Computed values

Cu2WO4 (space group P-1); DFT (r2SCAN); distance between the nearest tungsten and oxygen atoms: 1.74 Å; distance between the nearest copper and oxygen atoms: 1.84 Å
FeCo2Al4 (space group I4/mmm); DFT (r2SCAN); mean Bader basin volume V_Bader of Fe: 21.8 Å³; mean Bader basin volume V_Bader of Co: 20.4 Å³; mean Bader basin volume V_Bader of Al: 7.2 Å³
Sc2Fe5AlB2 (space group P4/mbm); r2SCAN+SOC; MAE/V: 1.38 MJ/m³; magnetocrystalline anisotropy energy: 0.21 meV per magnetic atom; μ₀H_a: 4.6 T; magnetic hardness parameter κ: 1.76; theoretical maximum energy product: 111 kJ/m³; spin magnetisation: 0.75 T
Ag2F5 (space group C2/m); DFT (r2SCAN); single-crystal elastic constant C46: 8.0 GPa
Ba12PtAu5 (space group C2/m); r2SCAN+rVV10; formation enthalpy: -0.54 eV/atom
LaAu2Ga2Sn (space group P-3m1); DFT (r2SCAN); density of states at the Fermi energy including spin-orbit interaction: 0.40 per eV per atom
C15H20Cl2SiZr (space group P-1); r2SCAN+rVV10; electron DOS mass mde: 11 m₀; conduction-band effective DOS at 300 K: 8.9e+20 per cm³; energy separation between the two lowest conduction bands: 0.01 eV; hole effective mass mh*: 28 m₀; valence-band density-of-states effective mass: 14 m₀; effective valence band density of states (300 K): 1.3e+21 per cm³
ThI2Br2 (space group C2/m); r2SCAN+rVV10; valence-band density-of-states effective mass: 2.2 m₀; effective valence band density of states (300 K): 8.2e+19 per cm³; E(VB) − E(VB−1): 0.07 eV
NaMgAuTe2 (space group P2/c); r2SCAN+rVV10; computed direct gap Eg^dir: 1.68 eV; computed band gap with SOC: 1.38 eV
KSn(C2O4)F (space group P21/c); r2SCAN+rVV10; main component Vzz of the EFG tensor at K: 1.97 ×10²¹ V/m²; asymmetry parameter η of the K EFG tensor: 0.64; magnitude of the K quadrupole coupling constant: 2.88 MHz; frequency of the uppermost K NQR line: 1.53 MHz; main component Vzz of the EFG tensor at Sn: -24.9 ×10²¹ V/m²; asymmetry parameter η of the Sn EFG tensor: 0.34
Sc4AsS3 (space group Cmmm); DFT (r2SCAN); single-crystal elastic constant C11: 177 GPa; single-crystal elastic constant C12: 33.4 GPa; single-crystal elastic constant C13: 90.9 GPa; single-crystal elastic constant C22: 238 GPa; single-crystal elastic constant C23: 33.1 GPa; single-crystal elastic constant C33: 177 GPa
Fe3Ni4Zn (space group Pmmm); DFT (r2SCAN); ε2^inter(0.5 eV): 84; ε2^inter(0.75 eV): 36; ε2^inter(1 eV): 29; ε2^inter(1.25 eV): 27; ε2^inter(1.5 eV): 27; ε2^inter(2 eV): 23
NaBeCrS3 (space group Cmcm); hybrid DFT (HSE06); computed E_gap: 2.33 eV
CuInGa (space group P42/mmc); DFT (r2SCAN); ε2^inter(0.5 eV): 51; ε2^inter(0.75 eV): 37; ε2^inter(1 eV): 26; ε2^inter(1.25 eV): 15; ε2^inter(1.5 eV): 16; ε2^inter(2 eV): 29
Mg2Te3O8 (space group C2/c); r2SCAN shifted to the HSE06 gap; direct absorption edge (α = 1 μm⁻¹): 4.86 eV; computed absorption onset relative to the band gap: 0.09 eV; direct absorption edge (α = 10 μm⁻¹): 5.13 eV; direct contribution to the absorption coefficient at 589 nm: 0.00 per μm; ideal solar cell efficiency for a 0.5 μm thick absorber with direct absorption only: 0.0 %
Ca2CoTaO6 (space group P21/m); r2SCAN+U; electron DOS mass mde: 29 m₀; conduction-band effective DOS at 300 K: 4e+21 per cm³; gap to the next-higher conduction band in the same spin channel: 0.00 eV; hole effective mass mh*: 1.8 m₀; valence-band density-of-states effective mass: 6.2 m₀; effective valence band density of states (300 K): 3.8e+20 per cm³
Y2RhPt3Si4 (space group P-4m2); DFT (r2SCAN); mean Bader basin volume V_Bader of Y: 14.6 Å³; mean Bader basin volume V_Bader of Rh: 18.9 Å³; mean Bader basin volume V_Bader of Pt: 24.5 Å³; mean Bader basin volume V_Bader of Si: 11.8 Å³
LaZn3Ga2 (space group C2/m); DFT (r2SCAN); ε2^inter(0.5 eV): 47; ε2^inter(0.75 eV): 41; ε2^inter(1 eV): 36; ε2^inter(1.25 eV): 34; ε2^inter(1.5 eV): 35; ε2^inter(2 eV): 29
SrAtF (space group P4/nmm); r2SCAN+rVV10; electron DOS mass mde: 0.25 m₀; conduction-band effective DOS at 300 K: 3.2e+18 per cm³; energy separation between the two lowest conduction bands: 0.38 eV; hole effective mass mh*: 0.94 m₀; valence-band density-of-states effective mass: 8.3 m₀; effective valence band density of states (300 K): 6e+20 per cm³
Cu2AgZn2 (space group P4/mbm); DFT (r2SCAN); ε2^inter(3 eV): 11; ε2^inter(5 eV): 4.4
LaScZrIr2 (space group I-4m2); DFT (r2SCAN); volume-specific absorption cross-section σ_abs/V of a small sphere in H₂O (400–700 nm): 14 μm²/μm³; volume-specific absorption cross-section σ_abs/V of a small sphere in H₂O (700–1350 nm): 5.8 μm²/μm³
La5Mg2Sn (space group I4/mmm); DFT (r2SCAN); formation enthalpy: -0.25 eV/atom
FrTl5I6 (space group C2/m); r2SCAN+rVV10; hull distance: 39 meV/atom; ρ: 6.23 g/cc; energy of formation including the spin-orbit interaction: -0.783 eV/atom
Na3Hg2IrO6 (space group C2/m); DFT (r2SCAN); number of 5d electrons per mercury atom in filled states: 9.9; barycentre of the filled part of the Hg 5d band referenced to the Fermi energy: -6.01 eV; number of 5d electrons per iridium atom in filled states: 6.3; barycentre of the filled part of the Ir 5d band referenced to the Fermi energy: -4.36 eV; number of 2p electrons per oxygen atom in filled states: 5.0; barycentre of the filled part of the O 2p band referenced to the Fermi energy: -3.33 eV
C19H38O7 (space group P1); r2SCAN+rVV10; number of 2p electrons per carbon atom in filled states: 2.9; centre of gravity of the occupied C 2p states with respect to the top of the valence band: -4.31 eV; number of 1s electrons per hydrogen atom in filled states: 0.6; centre of gravity of the occupied H 1s states with respect to the top of the valence band: -5.13 eV; number of 2p electrons per oxygen atom in filled states: 4.9; centre of gravity of the occupied O 2p states with respect to the top of the valence band: -4.18 eV
Cu4AgAl3 (space group Pmma); DFT (r2SCAN); single-crystal elastic constant C11: 249 GPa; single-crystal elastic constant C12: 97.1 GPa; single-crystal elastic constant C13: 81.8 GPa; single-crystal elastic constant C22: 187 GPa; single-crystal elastic constant C23: 119 GPa; single-crystal elastic constant C33: 187 GPa
BaAgAuGeSe4 (space group C2); r2SCAN+rVV10; ratio of bulk modulus to shear modulus: 2.88; longitudinal sound velocity: 2.89 km s⁻¹; transverse acoustic velocity: 1.41 km s⁻¹; average sound velocity: 1.58 km s⁻¹; θD: 157 K; κL,min: 0.35 W m-1 K-1
Ti3Cu4Zn (space group P4/mmm); DFT (r2SCAN); magnetization: 0.25 T; P(EF): 26 %
Sr2Cu3As4 (space group P-4m2); DFT (r2SCAN); volume-specific absorption cross-section σ_abs/V of a small sphere in H₂O (400–700 nm): 13 μm²/μm³; volume-specific absorption cross-section σ_abs/V of a small sphere in H₂O (700–1350 nm): 6.3 μm²/μm³
Ti2WRu (space group P4/mmm); DFT (r2SCAN); orbital-resolved DOS at EF for Ti 3d (eV⁻¹ per Ti atom): 0.60; orbital-resolved DOS at EF for W 5d (eV⁻¹ per W atom): 0.82; orbital-resolved DOS at EF for Ru 4d (eV⁻¹ per Ru atom): 0.28
ScNiAuIn (space group F-43m); DFT (r2SCAN); ε2^inter(0.5 eV): 75; ε2^inter(0.75 eV): 31; ε2^inter(1 eV): 32; ε2^inter(1.25 eV): 18; ε2^inter(1.5 eV): 14; ε2^inter(2 eV): 10
AgInSnSe4 (space group I-4); r2SCAN+rVV10; main component Vzz of the EFG tensor at Sn: -2.00 ×10²¹ V/m²; asymmetry parameter η of the Sn EFG tensor: 0.00; main component Vzz of the EFG tensor at Se: -24.3 ×10²¹ V/m²; asymmetry parameter η of the Se EFG tensor: 0.86